Calculated properties

gaseous IrO (name: iridium monoxide) was studied in binary-encounter-Bethe (BEB) theory on G0W0 levels//ωB97X-D3(BJ) (remark: not checked against measurements; a ground state's spin is unsure), where its total electron-impact ionization cross section at 10 eV equals 0.281 Å², its total electron-impact ionization cross section at 12 eV equals 1.08 Å², its total electron-impact ionization cross section at 15 eV equals 2.37 Å², its total electron-impact ionization cross section at 20 eV equals 4.34 Å², its total electron-impact ionization cross section at 30 eV equals 6.69 Å² and its total electron-impact ionization cross section at 50 eV equals 8.46 Å². gaseous nBuSH (name: 1-butanethiol) was studied in binary-encounter-Bethe (BEB) theory on G0W0 levels//ωB97X-D3(BJ) (remark: not checked against measurements), where its total electron-impact ionization cross section at 10 eV equals 0.148 Å², its total electron-impact ionization cross section at 12 eV equals 0.606 Å², its total electron-impact ionization cross section at 15 eV equals 2.35 Å², its total electron-impact ionization cross section at 20 eV equals 6.07 Å², its total electron-impact ionization cross section at 30 eV equals 11.4 Å² and its total electron-impact ionization cross section at 50 eV equals 15.4 Å². Within binary-encounter-Bethe (BEB) theory on Hartree-Fock orbitals with an ωB97M-V threshold, gaseous SeH(NEt2) (name: (diethylamido)hydridoselenium) (remark: not checked against measurements) is found to have a total electron-impact ionization cross section at 10 eV of 0.372 Å², a total electron-impact ionization cross section at 12 eV of 1.14 Å², a total electron-impact ionization cross section at 15 eV of 2.82 Å², a total electron-impact ionization cross section at 20 eV of 6.61 Å², a total electron-impact ionization cross section at 30 eV of 12.1 Å² and a total electron-impact ionization cross section at 50 eV of 16.6 Å². Within binary-encounter-Bethe (BEB) theory on G0W0 levels//ωB97X-D3(BJ), gaseous AuCl(CNMe) (name: chloro(methyl isocyanide)gold) (remark: not checked against measurements) is found to have a total electron-impact ionization cross section at 10 eV of 0.154 Å², a total electron-impact ionization cross section at 12 eV of 1.13 Å², a total electron-impact ionization cross section at 15 eV of 3.36 Å², a total electron-impact ionization cross section at 20 eV of 6.93 Å², a total electron-impact ionization cross section at 30 eV of 12.0 Å² and a total electron-impact ionization cross section at 50 eV of 16.1 Å². Within binary-encounter-Bethe (BEB) theory on Hartree-Fock orbitals with an ωB97M-V threshold, gaseous V(tBu)Cl3 (name: (tert-butyl)trichlorovanadium) (remark: not checked against measurements) is found to have a total electron-impact ionization cross section at 10 eV of 0.105 Å², a total electron-impact ionization cross section at 12 eV of 0.338 Å², a total electron-impact ionization cross section at 15 eV of 2.25 Å², a total electron-impact ionization cross section at 20 eV of 7.05 Å², a total electron-impact ionization cross section at 30 eV of 14.1 Å² and a total electron-impact ionization cross section at 50 eV of 20.3 Å². Within binary-encounter-Bethe (BEB) theory on G0W0 levels//ωB97X-D3(BJ), gaseous AlMe(NCO) (name: (isocyanato)(methyl)aluminium) (remark: not checked against measurements) is found to have a total electron-impact ionization cross section at 10 eV of 0.291 Å², a total electron-impact ionization cross section at 12 eV of 0.698 Å², a total electron-impact ionization cross section at 15 eV of 1.84 Å², a total electron-impact ionization cross section at 20 eV of 4.27 Å², a total electron-impact ionization cross section at 30 eV of 7.70 Å² and a total electron-impact ionization cross section at 50 eV of 10.5 Å². gaseous Sn(allyl)Cl3 (name: (allyl)trichlorotin) was studied in binary-encounter-Bethe (BEB) theory on G0W0 levels//ωB97X-D3(BJ) (remark: not checked against measurements), where its total electron-impact ionization cross section at 10 eV equals 0.00757 Å², its total electron-impact ionization cross section at 12 eV equals 0.345 Å², its total electron-impact ionization cross section at 15 eV equals 2.97 Å², its total electron-impact ionization cross section at 20 eV equals 8.13 Å², its total electron-impact ionization cross section at 30 eV equals 15.2 Å² and its total electron-impact ionization cross section at 50 eV equals 20.6 Å². Within binary-encounter-Bethe (BEB) theory on G0W0 levels//ωB97X-D3(BJ), gaseous TiCl2Br (name: bromodichlorotitanium) (remark: not checked against measurements) is found to have a total electron-impact ionization cross section at 10 eV of 0.0117 Å², a total electron-impact ionization cross section at 12 eV of 0.231 Å², a total electron-impact ionization cross section at 15 eV of 2.38 Å², a total electron-impact ionization cross section at 20 eV of 6.05 Å², a total electron-impact ionization cross section at 30 eV of 10.5 Å² and a total electron-impact ionization cross section at 50 eV of 13.8 Å².